Simulation summary

Cu3Co4O7 (R3m) by r2SCAN -> site magnetic moment (max.) 2.14 Bohr magnetons, spontaneous magnetization 0.00 T, FM stabilisation energy against the most favourable competing order -165 meV per magnetic atom
MgNiMnO<sub>4</sub> (Pmma, no. 51) by r2SCAN+U -> site magnetic moment (max.) 2.66 Bohr magnetons, spontaneous magnetization 0.00 T, FM stabilisation energy against the most favourable competing order -26 meV per magnetic atom
copper metasilicate (Pbcm, no. 57) by r2SCAN+U (remark: the magnetic order is undecided) -> site magnetic moment (max.) 0.71 Bohr magnetons, spontaneous magnetization 0.00 T, FM stabilisation energy against the most favourable competing order 0.0 meV per magnetic atom
TiBe<sub>6</sub> (I4/mmm, no. 139) by r2SCAN -> site magnetic moment (max.) 0.44 Bohr magnetons, spontaneous magnetization 0.12 T, absolute value of the spin polarization at E<sub>F</sub> 10 %, FM stabilisation energy against the most favourable competing order 14 meV per magnetic atom